First-principles data

| compound | symmetry | system | functional | remark | result |
|---|---|---|---|---|---|
| Sb2Te3 | No. 166 | two-dimensional structure, 3-layer-thick film | PBEsol+D3(BJ) | - | electron affinity 4.4 eV |
| CaLi2 | - | (10-10) film, about 11 Å thick | HSE06 | - | calculated band gap 0.0 eV |
| bcc Fe | No. 229 | (001) slab, 4.2 Å thick film | r²SCAN | - | net moment 3.0 μB per atom |
| ordered TiSTe0.75Se0.25 | No. 156 | - | PBE+D3(BJ) | - | density of states within about 0.4 eV of the Fermi level 0.420 states/eV per atom; energy of mixing from TiSSe and TiSTe in the P3m1 structure -1.186 meV/atom |
| ordered ZnS0.6Se0.4 | No. 160 | - | PBE | - | calculated band gap 1.7 eV |
| ordered GaP0.5Sb0.5 | No. 156 | (11-20) slab, 8.1 Å thick film | PBEsol | - | surface energy 0.4 J/m² |
| D022-Ga3Ti | - | (100) slab, 7.6 Å thick film | PBE | - | mean distance to the nearest neighbour 2.712 Å; distance between the film's outermost nuclei 5.939 Å; shortest distance between two atoms 2.671 Å |
| Ge2Sn | No. 156 | neutral V_Ge (next to 4 Ge), supercell of 24 atoms, under germanium-rich conditions | PET-OMat-S (machine-learned potential) | - | defect formation energy 1.5 eV |
| LuRbSe2 | No. 166 | (11-20) slab, 6.2 Å thick film | PBE | - | mean distance to the nearest neighbour 2.909 Å; distance between the film's outermost nuclei 5.110 Å; shortest distance between two atoms 2.661 Å |
| AlInO3 | No. 12 | (100) slab, 18.9 Å thick film | PBE+D3(BJ) | doubtful: it includes the strain energy of another functional's geometry | surface energy 0.7 J/m² |
| C3HfN3Nb2Zr3 | No. 157 | - | PBE | - | lattice constant a 5.495 Å; lattice constant c 5.488 Å; density 8.286 g/cm³; mean distance to the nearest neighbour 2.254 Å; shortest distance between two atoms 2.215 Å |
| 9R-ZnS | R3m | (11-20) surface, 3.7 Å film | SevenNet-l3i5 (machine-learned potential) | - | surface energy 0.3 J/m² |
| ordered Sr0.5Ca0.5WO4 | No. 82 | - | PBE | - | volume 14 Å³ per atom |
| Al5GaTi6 | No. 12 | - | PBEsol | - | density of states within about 0.4 eV of the Fermi level 0.859 states/eV per atom; shear modulus (Hill average) 71.53 GPa; Young's modulus (Hill average) 179.4 GPa |
| Se4SnTi | No. 31 | two-dimensional structure, 1 ML | rev-vdW-DF2 | doubtful: it includes the strain energy of another functional's geometry | energy of formation -0.6 eV per atom |
| Fe4Co | I4/mmm | (001) surface, 14.3 Å film | AM05 | doubtful: it includes the strain energy of another functional's geometry | surface energy 3.3 J/m² |